Calculated properties

With HSE06, we obtain for a Br dopant on an O site (BrO) (site 1 of 2) in Mg₂SiO₄ in P3̄m1, #164 (1 in 24) (remark: doubtful: it includes the strain energy of another functional's geometry) a substitution energy of 10.40 eV.
Calculations on a Br dopant on a S site (Br_S) (site 2 of 8) in MoVSn₂S₈ in P3m1, #156 (1 in 32) with LDA (remark: doubtful: it includes the strain energy of another functional's geometry) yield a substitution energy of -0.76 eV.
With HSE06, we obtain for Sn substituting for In in Y3IrPdAgIn3 in P3 (1 in 9) a substitution energy of -0.30 eV.
Calculations on a Fe dopant on a Zn site (FeZn) in stannite Cu₂ZnSnS₄ (1 in 4) with r2SCAN+rVV10 yield a substitution energy of 0.77 eV.
With HSE06+D3(BJ), we obtain for a Sb dopant on a Sn site (SbSn) in TiSnSe₄ in P3̄m1, #164 (1 in 6) a substitution energy of 1.11 eV.
With SevenNet-0 (machine-learned potential), we obtain for a Ge dopant on an In site (GeIn) (site 2 of 3) in ZnIn₃AsSe₄ in P1, #1 (1 in 12) a substitution energy of 0.83 eV.
Calculations on Te substituting for P (next to 3 Cu and 6 Mn) in La2Cu9Mn3P7 in P-6 (1 in 14) with r2SCAN (remark: not the ground state) yield a substitution energy of 1.21 eV.
Calculations on a S dopant on a Cl site (SCl) in LiH₂OCl in Pmma, #51 (1 in 8) with r2SCAN yield a substitution energy of 3.21 eV.
With LDA, we obtain for Mo substituting for Al (next to 6 Al and 8 Ru) in Ru2Al3 in I4/mmm (1 in 15) (remark: doubtful: it includes the strain energy of another functional's geometry) a substitution energy of 1.26 eV.
Calculations on an In dopant on an Ir site (InIr) in Y₂Ir₂O₇ in Fd3̄m, #227 (1 in 8) with PET-OMat-S (machine-learned potential) yield a substitution energy of -1.52 eV.
With LDA, we obtain for a Br dopant on a Cl site (BrCl) in CdC₄N₂H₄Cl₂ in C2/m, #12 (1 in 4) a substitution energy of 0.27 eV.
With PET-OMAD-S (machine-learned potential), we obtain for Ca substituting for Rb in RbKCuAs in P21/m (1 in 8) (remark: doubtful: it relaxed to a cell whose proportions differ from the given one's by over 8%) a substitution energy of -0.16 eV.
Calculations on a B dopant on a Ga site (BGa) (site 1 of 2) in In₂GaSb₃ in P3m1, #156 (1 in 8) with HSE06 (remark: doubtful: it includes the strain energy of another functional's geometry) yield a substitution energy of 2.65 eV.
With PET-OMat-S (machine-learned potential), we obtain for a Nb dopant on a Ga site (NbGa) in chalcopyrite CuGaSe₂ (1 in 10) a substitution energy of 1.23 eV.
Calculations on a Ge dopant on a Ga site (GeGa) in In₃Ga₂AlAs₆ in Pmm2, #25 (1 in 4) with HSE06 (remark: doubtful) yield a substitution energy of 1.54 eV.
Calculations on a Cl dopant on a C site (ClC) in MgHf₂C in R3m, #160 (1 in 7) with MS0 (remark: doubtful: it includes the strain energy of another functional's geometry) yield a substitution energy of 1.93 eV.
Calculations on a Sn dopant on an In site (SnIn) in Mg₆In₂N in P4/mmm, #123 (1 in 8) with OFR2 (remark: doubtful: it includes the strain energy of another functional's geometry) yield a substitution energy of -0.21 eV.
With r2SCAN, we obtain for a Co dopant on a Fe site (CoFe) in rhombohedral BiFeO₃ in R3c, #161 (1 in 6) a substitution energy of 1.51 eV.
With SevenNet-l3i5 (machine-learned potential), we obtain for a Pt dopant on a Ta site (PtTa) in TaAs in I4₁md, #109 (1 in 18) a substitution energy of 1.26 eV.
Calculations on a Pb dopant on a Bi site (PbBi) in PdSn₆Bi₂ in P31m, #157 (1 in 6) with r2SCAN yield a substitution energy of -0.18 eV.
Calculations on an Al dopant on a Ni site (AlNi) (site 1 of 3) in Mg₃Ni₅O₈ in R3̄m, #166 (1 in 10) with r2SCAN (remark: not the ground state) yield a substitution energy of -3.32 eV.
Calculations on a Zr dopant on a Sc site (ZrSc) (14-fold site) in Sc₄PtCu₂Ga in R3̄m, #166 (1 in 16) with HSE06 yield a substitution energy of 0.49 eV.
Calculations on a Ba dopant on a Cs site (BaCs) in Cs₂KMoF₆ in Fm3̄m, #225 (1 in 6) with PBEsol yield a substitution energy of 0.70 eV.
With rVV10, we obtain for a Cl dopant on a Te site (ClTe) (site 3 of 3) in GeBi₄STe₆ in P3̄m1, #164 (1 in 18) a substitution energy of -0.69 eV.
Calculations on a Se dopant on an O site (SeO) (next to 3 Cd and 1 Zn) in ordered Cd₀.₅Zn₀.₅O in R3m, #160 (1 in 16) with HSE06 yield a substitution energy of 2.68 eV.
With r2SCAN+rVV10, we obtain for Fe substituting for Si in CsCl-type CoSi in Pm-3m (1 in 16) a substitution energy of -0.54 eV.
Calculations on a Br dopant on a S site (BrS) (site 1 of 2) in Zr₆B₂CS₃ in P1̄, #2 (1 in 9) with PBEsol yield a substitution energy of 1.72 eV.
With r2SCAN+SOC, we obtain for a La dopant on a Sr site (LaSr) in orthorhombic SrCuO₂ (1 in 8) (remark: doubtful: it includes the strain energy of another functional's geometry) a substitution energy of -1.53 eV.
With r2SCAN+SOC, we obtain for an Al dopant on a Pt site (AlPt) in BaPt₄Ge₁₂ in Im3̄, #204 (1 in 8) (remark: doubtful: it includes the strain energy of another functional's geometry) a substitution energy of 1.52 eV.
Calculations on a Na dopant on a Li site (NaLi) in LiInW₂O₈ in C2/c, #15 (1 in 4) with r2SCAN+D3(BJ)-ATM+SOC (remark: doubtful: it includes the strain energy of another functional's geometry) yield a substitution energy of 0.36 eV.
Calculations on P substituting for As (site 3 of 3) in Ba2Au3CuAs4 in C222 (1 in 12) with PBEsol yield a substitution energy of -0.06 eV.
With r2SCAN+SOC, we obtain for a Mg dopant on a Cu site (MgCu) in Sr₂CuO₃ in Immm, #71 (1 in 5) (remark: doubtful: it includes the strain energy of another functional's geometry) a substitution energy of -2.65 eV.